formula  symmetry  system  functional  energy cost of the most favourable interchange of one sulfur atom and one tellurium atom [eV]
W3TeS5  C2/m  elements: S and Te  r²SCAN  -0.16